Relaxed structures from a DFT study of a free-standing 2.34 nm thick (110) film of AuAl2 (Fm-3m); 11 atomic layers

They can include metastable forms, forms that only their symmetry keeps from distorting, and reference structures, such as a clean host or a free molecule. Many lattices were held, and may come from another functional.

A film (22 Al and 11 Au atoms), relaxed in PBEsol:
33
Lattice="4.2457 0 0 0 6.0043 0 0 0 36.2" pbc="T T F"
Al 0 1.507 7.483
Au 2.123 3.002 7.525
Al 0 4.497 7.483
Au 0 0 9.622
Al 2.123 1.496 9.602
Al 2.123 4.509 9.602
Al 0 1.512 11.737
Au 2.123 3.002 11.718
Al 0 4.492 11.737
Au 0 0 13.842
Al 2.123 1.506 13.854
Al 2.123 4.499 13.854
Al 0 1.496 15.976
Au 2.123 3.002 15.977
Al 0 4.509 15.976
Au 0 0 18.1
Al 2.123 1.507 18.1
Al 2.123 4.498 18.1
Al 0 1.496 20.224
Au 2.123 3.002 20.223
Al 0 4.509 20.224
Al 2.123 1.506 22.346
Al 2.123 4.499 22.346
Au 0 0 22.358
Al 0 1.512 24.463
Au 2.123 3.002 24.482
Al 0 4.492 24.463
Au 0 0 26.578
Al 2.123 1.496 26.598
Al 2.123 4.509 26.598
Al 0 1.507 28.717
Au 2.123 3.002 28.675
Al 0 4.497 28.717

A film (22 Al and 11 Au atoms), relaxed in r2SCAN:
33
Lattice="4.2457 0 0 0 6.0043 0 0 0 36.2" pbc="T T F"
Al 0 1.511 7.488
Au 2.123 3.002 7.528
Al 0 4.493 7.488
Au 0 0 9.618
Al 2.123 1.49 9.602
Al 2.123 4.515 9.602
Al 0 1.516 11.736
Au 2.123 3.002 11.717
Al 0 4.489 11.736
Au 0 0 13.843
Al 2.123 1.506 13.851
Al 2.123 4.499 13.851
Al 0 1.5 15.975
Au 2.123 3.002 15.975
Al 0 4.505 15.975
Au 0 0 18.1
Al 2.123 1.499 18.1
Al 2.123 4.505 18.1
Al 0 1.5 20.225
Au 2.123 3.002 20.225
Al 0 4.505 20.225
Al 2.123 1.506 22.349
Al 2.123 4.499 22.349
Au 0 0 22.357
Al 0 1.516 24.464
Au 2.123 3.002 24.483
Al 0 4.489 24.464
Au 0 0 26.582
Al 2.123 1.49 26.598
Al 2.123 4.515 26.598
Al 0 1.511 28.712
Au 2.123 3.002 28.672
Al 0 4.493 28.712
